DFT results

Formula	Space group	Method	Result
Hf2Pt9In	P4/mmm	DFT (r2SCAN)	interband ε_2 averaged over 800–2500 nm 23
Rb2PaI2Br4	I4/mmm	r2SCAN+rVV10	formation energy -1.7 eV/atom
tetragonal potassium azide	I4/mcm	DFT (r2SCAN)	average volume of potassium atoms by Bader partitioning 19.7 Å3; average volume of nitrogen atoms by Bader partitioning 15.2 Å3
La8Co2Ni	Cm	DFT (r2SCAN)	maximum ρλ over the transport axes 42.8 ×10⁻¹⁶ Ω m²
CdBiSb	P1	r2SCAN+rVV10	N(E_F) with SOC 0.41 per eV per atom
Tl2TeOF4	Cmcm	r2SCAN+rVV10	average volume of thallium atoms by Bader partitioning 27.4 Å3; average volume of tellurium atoms by Bader partitioning 17.2 Å3; average volume of oxygen atoms by Bader partitioning 15.4 Å3; average volume of fluorine atoms by Bader partitioning 14.6 Å3
AgHgNpCl6	P312	r2SCAN+rVV10	total magnetic moment per atom 0.4 μ_B/atom
ZnIrTaO6	P42nm	DFT (r2SCAN)	elastic modulus c11 263 GPa; elastic modulus c12 185 GPa; elastic modulus c13 164 GPa; elastic modulus c33 373 GPa; elastic modulus c44 94.4 GPa; elastic modulus c66 172 GPa
Zr6RuSi2	P-62m	DFT (r2SCAN)	intraband plasma frequency 3.15 eV; r.m.s. Fermi speed 2.55 ×10⁵ m/s; resistivity–mean free path product (ρλ) 13.7 ×10⁻¹⁶ Ω m²; minimum plasma frequency 2.62 eV; maximum plasma frequency 4.01 eV; resistivity–mean free path product along the best axis 9.00 ×10⁻¹⁶ Ω m²
Y4Mg3Ag	P4/mmm	DFT (r2SCAN)	EFG tensor eigenvalue V_zz for Ag -3.35 ×10²¹ V/m²; EFG asymmetry (Ag) 0.00
Ta4VW5	P4/mmm	DFT (r2SCAN)	intraband plasma frequency 7.19 eV; r.m.s. Fermi speed 6.29 ×10⁵ m/s; resistivity–mean free path product (ρλ) 6.93 ×10⁻¹⁶ Ω m²; minimum plasma frequency 6.37 eV; maximum plasma frequency 7.57 eV; resistivity–mean free path product along the best axis 6.20 ×10⁻¹⁶ Ω m²
FeCo2PtN	P4/mmm	DFT (r2SCAN)	formation energy -0.1 eV/atom